DFT results

Cs₂Tl₂MnCl₆ (C2/m, no. 12) was studied in r2SCAN+U+rVV10, where its 300 K effective density of valence-band states NV equals 8.4e+19 cm⁻³, its energy separation to the next valence band of the same spin equals 0.26 eV and its depth of the opposite-spin valence-band top below the VBM equals 0.48 eV. Within r2SCAN+rVV10, Rb2S5 (P212121) is found to have a K0 of 16 GPa. Within r2SCAN, recoil-free γ-ray resonance absorption by iridium-193 in Sr₄CoIr₃O₁₂ (P-1, no. 2) is found to have an average isomer shift relative to Ir metal of -0.79 mm/s. Within r2SCAN+rVV10, Sr₂Sb₂Se₅ (Ima2, no. 46) is found to have a minimum Sb–Se interatomic distance of 2.55 Å and a minimum Sr–Se interatomic distance of 3.04 Å.